Simulation summary

* Sc2InN3 (P-3m1), (0001) plane strained biaxially by +3%: r2SCAN+D3(BJ) (remark: without LO-TO splitting) highest optical phonon frequency at Γ 605 1/cm
* CuAu-type NaBi, pressurized to 1.5 GPa: r²SCAN (remark: without LO-TO splitting) highest optical phonon frequency at Γ 180 1/cm
* SrGaAlTe4 (I222): MACE-MPA-0 (machine-learned potential) (remark: without LO-TO splitting) highest optical phonon frequency at Γ 292 1/cm
* MoCo2 (Fd-3m): GGA-PBEsol (remark: without LO-TO splitting) highest optical phonon frequency at Γ 416 1/cm